Computed values

[r²SCAN+rVV10] EtOH adsorbed on Si0.5Ge0.5(100)-(2×1), with one H on each dimer atom, non-dissociative adsorption, θ = 0.82 nm⁻² (remark: one random arrangement of the alloy): surface deformation energy = 0.01 eV, energy cost of distorting the adsorbate from its free geometry to its adsorbed geometry = 0.01 eV, adsorbate-slab interaction energy, excluding deformation energies = -0.37 eV, nonlocal correlation contribution to the adsorption energy (dispersion) = -0.20 eV
[r²SCAN+rVV10//rev-vdW-DF2] Ti(CH3CH(CH3)OH)(CH3CH(CH3)O)2(NH) adsorbed on N/Ti-terminated TiN(100) (remark: the same calculation in rev-vdW-DF2 missed its lab check): formation energy referenced to solid Ti and gas-phase CH4, H2O, NH3 and H2 = 0.59 eV
[PBEsol] uncovered (0001) face of ruthenium, band of the umbrella of CH3 bonded to C (one mode per cell) at the reacting site after the step EtSH → SEt* + H* (EtSH dissociates at a bond to H), A_cell = 1.0 nm² (remark: such values missed their lab check in r2SCAN+rVV10; the product may have lower forms): harmonic vibrational frequency = 1331 cm-1
[HSE06 ΔSCF on r²SCAN+rVV10 geometries] β-Si3N4(0001) with 6.0 NH2 and 6.0 NH per nm², C atom (in C7H9Ru; bonded to H, 2 C and Ru; one of 4 alike) of the adsorbed product of the step N-H* + Ru(EtCp)2 → N-Ru(EtCp)* + EtCpH, coverage 0.67 per nm² (remark: not checked against measurements; the product may have lower forms): core-level C 1s binding-energy shift (relative to C bonded to H, 2 C and Ru in gaseous Ru(EtCp)2, 1.43, 1.43 and 2.18 Å from its heavy neighbours) = -1.07 eV
[LAK on r²SCAN geometries] a-Ga-Zn-O (cation ratio Ga:Zn = 1:5), O atom (neighbours Ga at 1.85 Å (which has 4 O), Zn at 1.90 Å (4 O), Zn at 1.92 Å (3 O); 2.45 Å from the defect) at interstitial H (charge 0; as H on metal; nearest metals Zn at 1.6 Å, Zn at 1.7 Å, Zn at 2.6 Å, Zn at 2.7 Å and Ga at 3.3 Å) (remark: a learned potential made the glass; the structure isn't a minimum in HSE06; this form is never the stable one in HSE06): l = 0 component of the spin population in the atom's PAW augmentation sphere = 0.002 electrons, p-orbital spin population in the atom's PAW sphere = 0.068 electrons
[r²SCAN] β-Ga2O3 (space group C2/m), C-Ge pair (C_O–Ge_Ga), charge state -1, O site with 4 Ga neighbours at 1.87–2.07 Å and Ga site with 4 O neighbours at 1.84–1.87 Å: average Bader charge of 2 O atoms 2.3 Å from the defect center = -1.30 e, net Bader charge of one oxygen atom located 2.4 Å from the centre of the defect = -1.31 e, net Bader charge of one gallium atom located 2.5 Å from the centre of the defect = 1.81 e, average Bader charge of 2 Ga atoms 2.6 Å from the defect center = 1.84 e, average Bader charge of 2 O atoms 3.0 Å from the defect center = -1.31 e, average Bader charge of 2 O atoms 3.1 Å from the defect center = -1.30 e
[r²SCAN] amorphous phase of InGaZnO4 (3 K/ps quench), O atom (bonded to 1 Ga and 2 Zn at 1.88 to 1.93 Å), quenched, defect-free, sample ID 3 (remark: such values missed their lab check; a learned potential made the glass): ¹⁷O C_Q = 4.37 MHz, asymmetry parameter η of the electric field gradient tensor = 0.24
[PBEsol + Landauer transport] Σ3(441)/(225)[1-10] asymmetric tilt GB in bcc W (remark: the same calculation in r2SCAN missed its lab check): RA product = 1.43 fΩ m², mean probability of electron backscattering into the (441) grain for incidence from that grain = 55.9 %, mean probability of electron backscattering into the (225) grain for incidence from that grain = 57.4 %, Landauer conductance per unit cross-sectional area = 0.3956 ×10¹⁵ S/m²
[HSE06] free-standing 2H-WSe2 monolayer containing Fe_W beside V_Se: favored charge state with the Fermi energy at the gap centre = 0.00 e, maximum stable charge state = 1 e, minimum stable defect charge q_min = -1 e
[DD-PBE0 on HSE06 geometries] cubic diamond (C), H interstitial defect (H_i), 0 charge state, S = 1/2, near-D3d symmetry: total spin-up minus spin-down population of the C atoms = 0.89 electrons, total spin-up minus spin-down population of the H atoms = 0.11 electrons
[rev-vdW-DF2] surface reaction CHCCH(ads) → CHC(ads) + CH(ads) on Ni/Si-terminated NiSi(111) with preadsorbed Si at a coverage of 10.4 nm⁻², lateral cell area: 1.16 nm² (remark: the surface itself rearranges): TS bond distance of the cleaving C–C bond = 3.16 Å, ν_imag of the transition state (magnitude, slab frozen) = 33 cm-1, q_Bader(ads) at the TS = -3.91 e, zero-point energy correction to the forward activation energy = -0.12 eV
[PBEsol] rutile TiO2 with 1 Zr for Ti in 8 formula units, (101) film clamped to the lattice of MoO2, space group P1, the ideal rutile cell's axes, single domain at 0 K and fixed strain (remark: the same calculation in r2SCAN+rVV10 missed its lab check; for one orientation of the dopants; the cell is polar, so this may be a frozen ferroelectric's response; undoped rutile TiO2 comes out much too soft): out-of-plane dielectric constant between fields of ±1 MV/cm = 150, induced out-of-plane polarisation at a field of 1 MV/cm, in the stiffer sense = 12.40 μC/cm2, stored energy density at an out-of-plane field of 1 MV/cm in the stiffer direction = 5.95 J/cm³
[r²SCAN-D4//ωB97X-D3(BJ)] gaseous TeO2Cl2, name: dichlorodioxotellurium (remark: not checked against measurements): vertical IP = 11.36 eV, adiabatic IE = 10.96 eV, vertical electron affinity = 2.28 eV, anion vertical detachment energy = 4.99 eV
[rev-vdW-DF2] reaction Ru(Cp)* + H* → Ru* + CpH* on Ru/Si-terminated CsCl-type RuSi(110) (remark: this method puts whole depositions too far uphill): reaction energy E_rxn, non-interacting separate adsorbates = 1.31 eV
[optB88-vdW//rev-vdW-DF2] reaction Si2H6* + Cl* → SiH3SiH2* + HCl* on the Cu(111) surface (remark: the same calculation in rev-vdW-DF2 missed its lab check; an adsorbate has partly split): activation barrier from reactants adsorbed at infinite separation = 1.16 eV
[PBEsol + Landauer transport] bcc Mo(001) / Al-terminated θ-CuAl2(001) junction, listed bottom to top, common cell with 4:1 surface unit cells, peak strain 2.5%, successive crystals' close-packed directions rotated 45° (remark: the same calculation in r2SCAN missed its lab check on sharp joins of pure metals; an idealized interface): RA product = 4.33 fΩ m², mean electron reflection probability for incidence from the lower Mo = 85.5 %, mean R for electrons entering the interface from the upper CuAl2 = 82.3 %, Landauer conductance per unit cross-sectional area = 0.1936 ×10¹⁵ S/m²
[HSE06 on r²SCAN geometries] a-Ga-Zn-O (cation ratio Ga:Zn = 2:1), Zn atom (with a share of the trapped electrons; neighbours O at 1.83 and 2.14 Å; nearest metal Ga at 2.35 Å; 1.29 Å from the defect) at an O vacancy (charge 0; the missing O was bonded to 1 Ga and 2 Zn; nearest metals Zn at 1.3 Å, Ga at 1.8 Å, Zn at 2.8 Å, Ga at 3.0 Å and Zn at 3.1 Å) (remark: such values missed their lab check; a learned potential made the glass; includes a lasting rearrangement of the glass): zinc-67 quadrupolar coupling C_Q = -53.5 MHz, asymmetry parameter η of the electric field gradient tensor = 0.79
[HSE06 ΔSCF on r²SCAN+rVV10 geometries] (101) surface of α-cristobalite SiO2 with a single-silanol density of 4.9 nm⁻², C atom (in C9H23HfN2O; bonded to 3 H and N; 3.9 Å above the adsorbate-free surface's top heavy atom) of the adsorbed product of the step O-Hf(NEtMe)3* + iPrOH → O-Hf(NEtMe)2(OiPr)* + HNEtMe (earlier: Hf(NEtMe)4 binds at O-H and loses NEtMe as HNEtMe), surface coverage 0.61 nm⁻² (remark: its lab check passed, but had no case like this; the product may have lower forms): C 1s core ionization energy (relative to the vacuum level of the surface with no adsorbate, calibrated using one experimental peak) = 290.63 eV
[CCSD(T)//ωB97X-D3(BJ)] gas-phase ion-pair formation e⁻ + AlMe(NEt2) → Al(NEt2)⁺ + CH3⁻ + e⁻ (remark: not checked against measurements): thermochemical reaction threshold ΔE(0 K) = 9.30 eV
[r²SCAN with HSE06 band edges] ferroelectric TaLiO3 (space group R3c), Hf on the Ta site (Hf_Ta), under the most favourable growth conditions for the dopant, Δμ_Hf = -9.21 eV and Δμ_Ta = -8.51 eV relative to the elemental phases (remark: not checked against measurements): formation energy (charge +3, Fermi level at VBM) = -0.68 eV, formation energy (charge +2, Fermi level at VBM) = 0.31 eV, formation energy (charge +1, Fermi level at VBM) = 1.42 eV, formation energy (charge -1, Fermi level at VBM) = 3.06 eV, energy of defect formation with the Fermi level at the gap centre = 0.35 eV
[PBEsol on HSE06 geometries] GaN, As on the Ga site (As_Ga), charge +1, spin 1/2, about C3v symmetry, nucleus: Ga with 4 N at 1.93 to 1.94 Å, 1.93 Å from the atom with the most spin, mean of 3 alike (remark: this charge is never the stable one): ⁶⁹Ga quadrupolar coupling constant CQ = -5.58 MHz, spin density integrated over the atom's Voronoi cell = 0.003 electrons
[rev-vdW-DF2] Ni–O bond cleavage in adsorbed NiO on Ni(111), leaving Ni* and O* (remark: this method puts whole depositions too far uphill): reaction energy E_rxn, non-interacting separate adsorbates = -0.15 eV
[ωB97M(2)//PBE0-D3(BJ)] gas-phase reaction Al(NMe2)(OH)2 → Al(OH)2 + NMe2 (remark: not checked against measurements): bond dissociation enthalpy at 298 K = 387.9 kJ/mol
[r²SCAN] a Si dangling bond (backed by two Si and one O) with P in place of the Si near the interface of Al2O3 on Si(001), 0.6 Å into the Si from interface 2, the lower (001) face of Si against Al2O3 (remark: one site in one model; one charge is only metastable; the same calculation in HSE06 missed its lab check): defect level (0/-1) above EV of silicon = -0.41 eV
[rev-vdW-DF2] CO(ads) on Rh(111): minimum adsorbate–surface C–Rh distance = 2.07 Å, C–O bond length in the adsorbate = 1.19 Å
[r²SCAN+rVV10] uncovered (111) face of aluminum, surface Al atom (bonded to 9 Al, and to Hf of the adsorbate; level with the adsorbate-free surface's top heavy atom; one of 3 alike) beside the adsorbed product of the step HfCl4 → HfCl3* + Cl*, surface coverage 0.91 nm⁻² (remark: the product may have lower forms): shortest Al–Al bond length = 2.79 Å, maximum Al–Al bond length = 2.85 Å, aluminum–hafnium bond distance to the adsorbate = 3.02 Å
[HSE06 on r²SCAN geometries] amorphous 1:1:4 indium-gallium-zinc oxide, Zn atom (bonded to 5 O; 3.72 Å from the defect) at an O vacancy holding two H (charge 0; as two H on metals; the missing O was bonded to 2 Ga and 1 Zn; nearest metals Zn at 1.9 Å, Ga at 1.9 Å, Ga at 2.1 Å, Ga at 3.0 Å and Ga at 3.1 Å) (remark: such values missed their lab check; a learned potential made the glass; includes a lasting rearrangement of the glass): zinc-67 quadrupolar coupling C_Q = -27.1 MHz
[PBEsol] Ir(111)-supported W4 cluster, without surface reaction (remark: the same calculation in r2SCAN+rVV10 missed its lab check): energy of the heaped or upright form less the flat-lying form = 1.10 eV
[r²SCAN+rVV10//rev-vdW-DF2] N,N'-dimethylacetamidinate adsorbates on the Al/Rh-terminated RhAl(110) surface, 1.01 nm² cell, Me-amd: N,N'-dimethylacetamidinate (remark: not checked against measurements): adsorbate formation energy, averaged over all adsorbates at 1.0/nm², with respect to CH4(g), NH3(g) and H2(g) = 3.62 eV, adsorbate formation energy, averaged over all adsorbates at 2.0/nm², with respect to CH4(g), NH3(g) and H2(g) = 3.64 eV, adsorbate formation energy, averaged over all adsorbates at 3.0/nm², with respect to CH4(g), NH3(g) and H2(g) = 3.76 eV, adsorbate formation energy, averaged over all adsorbates at 4.0/nm², with respect to CH4(g), NH3(g) and H2(g) = 3.92 eV
[r²SCAN] oxygen-deficient ferroelectric o-phase Hf0.25Zr0.75O2 (Pca2_1), uncompensated, O-site vacancy fraction 3.12%, zero stress, single Zr24Hf8O62 SQS, single domain, axis 1 ∥ long axis, axis 3 ∥ P (fluorite reference) (remark: not checked against measurements): e33 = -1.74 C m⁻², e31 = -1.69 C m⁻², e32 = -1.70 C m⁻², e15 = -0.28 C m⁻², e24 = 0.69 C m⁻²
[RPBE] β-PbLi (remark: the lattice has imaginary phonons at 295 K in one or more functionals): unit cell dimension a = 3.6222 Å [expt.: a = 3.52 Å (CsCl type)]
[HSE06] Re2N (space group P63/mmc), r2SCAN structure: mean Fermi velocity vF = 7.58 ×10⁵ m/s